Computed values

[optB88-vdW] ZnPd2Ba (R-3m, no. 166): near-Fermi-level density of states (DOS, window half-width ≈ 0.2 eV) = 0.389 states/eV per atom, average electron speed at the Fermi level = 6.154 10⁵ m/s
[OFR2] Ta2PdSb3 (P-4m2): near-Fermi-level density of states (DOS, window half-width ≈ 0.2 eV) = 0.653 states/eV per atom
[BEEF-vdW] hcp Pt (remark: doubtful): near-Fermi-level density of states (DOS, window half-width ≈ 0.2 eV) = 1.909 states/eV per atom
[DFT-PBEsol] W3Ti2N5 (P-6m2, no. 187): near-Fermi-level density of states (DOS, window half-width ≈ 0.2 eV) = 0.304 states/eV per atom
[DFT-r2SCAN] IrFe4 (I4/m, no. 87), [110] axis strained uniaxially by +2%: near-Fermi-level density of states (DOS, window half-width ≈ 0.2 eV) = 0.491 states/eV per atom, DOS spin polarization near EF = -18.88 %, max. atomic spin moment ms = 2.956 Bohr magnetons, energy relative to the unstrained structure = 2.529 meV atom⁻¹, σ (uniaxial, tension positive) = 3.206 GPa
[r2SCAN+SOC] PdIrGeSi (P4mm): near-Fermi-level density of states (DOS, window half-width ≈ 0.2 eV) = 0.412 states/eV per atom, average electron speed at the Fermi level = 5.289 10⁵ m/s
[DFT-PBEsol] GaCuSe2 (P3m1, no. 156): near-Fermi-level density of states (DOS, window half-width ≈ 0.2 eV) = 0.179 states/eV per atom, average electron speed at the Fermi level = 2.578 10⁵ m/s
[HISS] AuCo3Ca2 (R-3m, no. 166), +2% biaxial strain in (10-10), no Poisson relaxation: near-Fermi-level density of states (DOS, window half-width ≈ 0.2 eV) = 0.289 states/eV per atom, DOS spin polarization near EF = 5.48 %, max. atomic spin moment ms = 1.945 Bohr magnetons, energy relative to the unstrained structure = 6.430 meV atom⁻¹, avg. in-plane stress (+ = tension) = 2.468 GPa
[MS-PBEl] C54 TiGe2 (Fddd, no. 70), biaxial ε∥ = -0.5%, (001) plane: near-Fermi-level density of states (DOS, window half-width ≈ 0.2 eV) = 0.350 states/eV per atom, energy relative to the unstrained structure = 0.751 meV atom⁻¹, avg. in-plane stress (+ = tension) = -1.381 GPa
[DFT-HSE06] SrHfPt (P4/nmm): near-Fermi-level density of states (DOS, window half-width ≈ 0.2 eV) = 0.719 states/eV per atom, shear modulus (VRH average) = 25.88 GPa, aggregate Young's modulus Y (VRH) = 67.10 GPa, stiffness matrix element C11 = 119.5 GPa, stiffness matrix element C12 = 46.96 GPa, stiffness matrix element C13 = 36.25 GPa
[DFT-HSE06] In4NiPd2 (R-3m, no. 166), cell parameters taken from Pd2NiSn4: near-Fermi-level density of states (DOS, window half-width ≈ 0.2 eV) = 0.399 states/eV per atom
[DFT-HSE06] Ni2C (I4/mcm, no. 140), at a pressure of 8 GPa: near-Fermi-level density of states (DOS, window half-width ≈ 0.2 eV) = 0.111 states/eV per atom
[PBEsol+SOC] Ta2Hf3Sc (P-62m, no. 189): near-Fermi-level density of states (DOS, window half-width ≈ 0.2 eV) = 1.248 states/eV per atom
[DFT-PBEsol] TiRhNiAl (F-43m): near-Fermi-level density of states (DOS, window half-width ≈ 0.2 eV) = 0.875 states/eV per atom, average electron speed at the Fermi level = 2.753 10⁵ m/s, shear modulus (VRH average) = 43.48 GPa, aggregate Young's modulus Y (VRH) = 121.4 GPa, stiffness matrix element C11 = 208.8 GPa, stiffness matrix element C12 = 188.0 GPa
[DFT (LDA)] Mn4PdCo3 (Im-3m, no. 229): near-Fermi-level density of states (DOS, window half-width ≈ 0.2 eV) = 0.899 states/eV per atom, DOS spin polarization near EF = 61.28 %, max. atomic spin moment ms = 2.997 Bohr magnetons
[DFT-r2SCAN] GaAu2Mn (Fm-3m, no. 225), [110] axis strained uniaxially by -1.2%: near-Fermi-level density of states (DOS, window half-width ≈ 0.2 eV) = 0.360 states/eV per atom, average electron speed at the Fermi level = 9.345 10⁵ m/s, DOS spin polarization near EF = -21.84 %, max. atomic spin moment ms = 4.228 Bohr magnetons
[DFT-PBEsol] Mo5Nb2Hf (I4/mmm, no. 139): near-Fermi-level density of states (DOS, window half-width ≈ 0.2 eV) = 0.684 states/eV per atom, shear modulus (VRH average) = 90.00 GPa, aggregate Young's modulus Y (VRH) = 238.8 GPa, stiffness matrix element C11 = 399.0 GPa, stiffness matrix element C12 = 144.9 GPa, stiffness matrix element C13 = 145.2 GPa
[DFT-PBEsol] Al4NPAs2 (P-42m, no. 111): near-Fermi-level density of states (DOS, window half-width ≈ 0.2 eV) = 0.037 states/eV per atom, shear modulus (VRH average) = 49.23 GPa, aggregate Young's modulus Y (VRH) = 125.9 GPa, stiffness matrix element C11 = 140.4 GPa, stiffness matrix element C12 = 71.59 GPa, stiffness matrix element C13 = 72.09 GPa
[vdW-DF2] CuLuNO (P4/mmm, no. 123): near-Fermi-level density of states (DOS, window half-width ≈ 0.2 eV) = 0.492 states/eV per atom, average electron speed at the Fermi level = 3.650 10⁵ m/s
[r2SCAN-L] PdGeTe (F-43m, no. 216): near-Fermi-level density of states (DOS, window half-width ≈ 0.2 eV) = 0.180 states/eV per atom, average electron speed at the Fermi level = 5.182 10⁵ m/s
[DFT-PBEsol] D022 VPt3 (I4/mmm), +3% biaxial strain in the (100) plane, other dimensions held: near-Fermi-level density of states (DOS, window half-width ≈ 0.2 eV) = 0.950 states/eV per atom, average electron speed at the Fermi level = 3.055 10⁵ m/s, DOS spin polarization near EF = 32.07 %, max. atomic spin moment ms = 0.723 Bohr magnetons, energy relative to the unstrained structure = 44.29 meV atom⁻¹, avg. in-plane stress (+ = tension) = 15.19 GPa [measured: unstrained VPt3 (phase not stated): ordered moment = 1 μB (for V, 1.7 K, atomically ordered)]
[DFT-r2SCAN] In3IrLa (I4mm, no. 107) (remark: doubtful: it relaxed to a cell whose proportions differ from the given one's by over 8%): near-Fermi-level density of states (DOS, window half-width ≈ 0.2 eV) = 0.567 states/eV per atom
[r2SCAN+SOC] PbSn2Si (P-6m2, no. 187), [0001] axis strained uniaxially by -3% (remark: doubtful): near-Fermi-level density of states (DOS, window half-width ≈ 0.2 eV) = 0.129 states/eV per atom
[DFT (LDA)] NbYP2 (R-3m, no. 166), cell parameters taken from YHfP2: near-Fermi-level density of states (DOS, window half-width ≈ 0.2 eV) = 0.397 states/eV per atom, average electron speed at the Fermi level = 4.238 10⁵ m/s